Crystal & Symmetry & Theory & Result \\
\hline
NiSr3Ba & Pm-3m & r²SCAN & calculated band gap 0.00 eV \\
Tl5PaSe5 & C2/m & r2SCAN+rVV10 & calculated least direct gap with spin-orbit coupling 1.09 eV \\
CoNb2P6O21 & P2_1/c & r2SCAN+U & magnetisation 0.088 T \\
Ti3Zr3GeSi2 & P-62m & r²SCAN & field gradient Vzz (Si) 1.80 ×10²¹ V/m²; field gradient's asymmetry (Si) 0.00 \\
ZnMnCr2F8 & C2/m & r2SCAN+U & elastic constant (C44) 23.1 GPa; elastic constant (C55) 35.5 GPa; elastic constant (C66) 10.7 GPa; elastic constant (C15) 18.2 GPa; elastic constant (C25) -2.5 GPa; elastic constant (C35) 6.9 GPa \\
Cd2MgS3 & Cmc2_1 & r2SCAN shifted to the HSE06 gap & refractive index at 589 nm (along a) 2.26; refractive index at 589 nm (along b) 2.27; refractive index at 589 nm (along c) 2.27 \\
Al7Au3Er & R-3c & r²SCAN & plasma frequency 3.54 eV; rms Fermi velocity 6.93 ×10⁵ m/s; resistivity times mean free path 28.6 ×10⁻¹⁶ Ω m²; lowest plasma frequency 2.13 eV; highest plasma frequency 4.07 eV; resistivity times mean free path along best axis 22.4 ×10⁻¹⁶ Ω m² \\
NpZnPb2O6 & P2_1/c & r2SCAN+U & net moment 0.00 μB per atom \\
Dy4B4O11F2 & C2/c & r²SCAN & volume 9.9 Å³ per atom \\
Bi2AuSe & R-3m & r2SCAN+rVV10 & wavelength (dip in reflectance) 680 nm; reflectance (dip in reflectance) 67 % \\
Ga2LaCa & Fm-3m & r²SCAN & mean Bader basin volume (Ca) 14.8 Å³; mean Bader basin volume (La) 25.0 Å³; mean Bader basin volume (Ga) 31.5 Å³ \\
Sn2PdSrGe & I4mm & r²SCAN & quadrupole coupling size (Pd) 51.7 MHz; highest NQR line (Pd) 15.5 MHz; field gradient Vzz (Sn) 17.3 ×10²¹ V/m²; field gradient's asymmetry (Sn) 0.37; field gradient Vzz (Ge) -7.76 ×10²¹ V/m²; field gradient's asymmetry (Ge) 0.00 \\